Crystal & Space group & Case & Functional & Result \\
\hline
Ca$_3$Pt$_2$Zn$_2$As$_4$ (calcium platinum zinc arsenide) & P-3m1, no. 164 & - & r2SCAN meta-GGA & volume 21.3 Å³/atom \\
LiSbBr$_4$ & P2/m, no. 10 & Sb-121 Moessbauer spectrometry & r²SCAN+rVV10 & isomer shift against InSb (Sb) -9.82 mm/s; quadrupole coupling (Sb) 4.66 mm/s; field gradient Vzz (Sb) -10.6 ×10²¹ V/m²; field gradient's asymmetry (Sb) 0.15 \\